compound	theory	remark	result
isolated Hf atom adsorbed at the B-type ledge of Pd(111) (triangular microfacet geometry)	DFT-PBEsol	the adatom is metastable, as it's lower once it enters or rearranges the surface; the program warned about an electronic state	distance to the nearest Pd atom at the step's foot 2.48 angstrom; Bader charge at the step's foot 1.50 e; magnitude of the Hirshfeld spin moment at the step's foot 0.00 Bohr magnetons
a single W adatom on two layers of pseudomorphic Pd on Mo(110)	r2SCAN+rVV10	a lower site may have been missed; the adatom is metastable, as it's lower once it enters or rearranges the surface; the adatom is partly embedded, or the surface buckles under it; the added element's arrangement is assumed	nearest Pd neighbor distance at the minimum-energy binding site 2.33 angstrom; height above the topmost atom of the clean surface at the most stable adsorption site 1.17 angstrom; net Bader charge at the lowest-energy adsorption site 0.98 e; magnitude of the Hirshfeld atomic spin population N↑ − N↓ of the adatom at the minimum-energy site 0.95 Bohr magnetons